DFT results

| Compound | Symmetry | Case | Theory | Remark | Axial hyperfine parameter b of ⁹¹Zr (defined by A∥ = a + 2b) [MHz] |
|---|---|---|---|---|---|
| monoclinic ZrO2 | P21/c | Nb on Zr's site next to a vacancy of O, charge 0, spin 1/2, on the O site with 4 Zr at a mean 2.21 Å, about C1 symmetry, nucleus: Zr with 6 O at 2.07 to 2.22 Å, 3.39 Å from the atom with the most spin | DD-PBE0 on HSE06 geometries | hardly checked against measurements for such a metal; the isotropic part lacks core polarization | 1.65 |